Simulation summary

LiF(100) [Fm-3m]/Rb2Se3(010) [Cmc2_1]
functional: r²SCAN+rVV10
work of separation: 0.296 J/m2
shortest interfacial contact distance: 2.88 Å
interfacial dipole: 0.640 eV

Ge/Zn0.5Hg0.5S heterojunction on Ge(110)
functional: HSE06 + SOC
remark: this method failed a lab check: barrier for electrons
conduction band offset (Zn0.5Hg0.5S relative to Ge): -0.628 eV

tetragonal Zr3P in No. 82, (121) facet
functional: r2SCAN
γ_surf: 1.9 J/m2

tetragonal ZnGa2GeP4 in No. 121, (102) facet
functional: r2SCAN
ionisation energy: 5.5 eV

P4132 Ta3Al2C(100) on P42/mnm SnO2(100), fit 2
functional: r²SCAN+rVV10 with HSE06 band edges
remark: this method failed a lab check: a barrier's change between two metals on one substrate
n-SBH: -0.377 eV
p-SBH: 3.23 eV

P3121 AlPO4(10-10) on P21 HfZrO4(10-2) [ferroelectric hafnia (210)]
functional: r²SCAN+rVV10 with HSE06 band edges
valence band offset (AlPO4 relative to HfZrO4): -3.76 eV
conduction band offset (AlPO4 relative to HfZrO4): -1.64 eV

SrLa5Ga5SiO18 in P3
functional: r2SCAN
volume per atom: 11 Å3/atom

Nb(110) on Al2O3(11−20) (corundum structure)
functional: r²SCAN+rVV10
remark: this method failed a lab check: a work of adhesion's change between two substrates
work of separation: 2.25 J/m2
W_adh (upper limit 2 × metal surface energy): 2.25 J/m2
angle of contact: 95.2 deg

Au(111) [Fm-3m]/HfO2(001) [P4_2/nmc] stack
functional: r²SCAN+rVV10 with HSE06 band edges
remark: this method failed a lab check: a barrier's change between two metals on one substrate
n-SBH: 2.24 eV
p-SBH: 4.06 eV
measured: Au on HfO2: Schottky barrier for electrons 3.7 eV (ALD film on (100) Si, internal photoemission)

MgO(100) [Fm-3m]/InSe(0001) [P6_3/mmc]
functional: r²SCAN+rVV10
work of separation: 0.295 J/m2
shortest interfacial contact distance: 3.21 Å
interfacial dipole: 0.0185 eV

In0.1875Ga0.8125As0.5625P0.4375/In0.1875Ga0.8125As0.4375P0.5625 on GaAs(001)
functional: HSE06 + SOC
conduction band offset (In0.1875Ga0.8125As0.4375P0.5625 relative to In0.1875Ga0.8125As0.5625P0.4375): 0.0717 eV
valence band offset (In0.1875Ga0.8125As0.5625P0.4375 relative to In0.1875Ga0.8125As0.4375P0.5625): 0.0564 eV
computed band gap E_g of In0.1875Ga0.8125As0.5625P0.4375: 1.52 eV
computed band gap E_g of In0.1875Ga0.8125As0.4375P0.5625: 1.65 eV

P-3m1 CaI2(0001) on Pnma MgB4(100)
functional: r²SCAN+rVV10
work of separation: 0.292 J/m2
shortest interfacial contact distance: 3.13 Å
interfacial dipole: -0.611 eV

Cmme Pb2OClF(001) on Cmc21 Cs2S3(110)
functional: r²SCAN+rVV10
work of separation: 0.450 J/m2
shortest interfacial contact distance: 2.84 Å
interfacial dipole: 1.13 eV

SrF2(110) [Fm-3m]/ThO2(110) [Fm-3m] interface, coincidence cell 2
functional: r²SCAN+rVV10 with HSE06 band edges
valence band offset (SrF2 relative to ThO2): -3.06 eV
conduction band offset (SrF2 relative to ThO2): -0.0240 eV

PdCoO2/GaAs(100) interface
functional: r2SCAN
specific interfacial energy: -1.75 J/m2

BaAgSb(0001) [P6_3/mmc]/InSe(0001) [R3m] interface
functional: r²SCAN+rVV10 with HSE06 band edges
valence band offset (BaAgSb relative to InSe): 1.17 eV
conduction band offset (BaAgSb relative to InSe): 0.400 eV